Simulation summary

Within r2SCAN+rVV10, HCHO adsorbed on bare monoclinic ZrO2(-111) (coverage 0.75 per nm², intact) (remark: a bond of the surface opens) is found to have a Bader charge on the adsorbate (net, positive for electron loss) of -0.10 e and a vacuum level shift upon adsorption of -0.03 eV.
Within LDA, antipolar o-HfO₂ (Pbca) with 6.25% La cation substitution compensated by 1.56% vacancies on the O sublattice (clamped to the polar phase's (001) plane at -3% biaxial strain, in its own lowest orientation, one quasi-random Hf30La2O63 cell) (remark: not checked against measurements) is found to have a shortest axis of the pseudocubic unit cell of 4.853 Å, a middle pseudocubic lattice parameter of 5.055 Å and a largest of the three pseudocubic cell lengths of 5.255 Å.
Within r2SCAN, the complex formed by a tungsten dopant on a hafnium site and a strontium dopant on a hafnium site in monoclinic HfO₂ (charge 0) is found to have a Bader partial charge q on one oxygen atom lying 3.2 Å from the defect center of -1.35 e, a Bader partial charge q on one oxygen atom lying 3.3 Å from the defect center of -1.28 e, a Bader partial charge q on one oxygen atom lying 3.6 Å from the defect center of -1.34 e, a Bader partial charge q on one oxygen atom lying 3.7 Å from the defect center of -1.29 e, a Bader partial charge q on one oxygen atom lying 4.0 Å from the defect center of -1.35 e and an avg. Bader charge (2 Hf sites, 4.5 Å from defect center) of 2.65 e.
Within rev-vdW-DF2, CH₃C(CH)NH₂ on the (101) face of Al/Cu-terminated θ-CuAl₂ (remark: this method missed its lab check) is found to have a formation energy relative to CH₄(g), NH₃(g) and H₂(g) of 2.49 eV.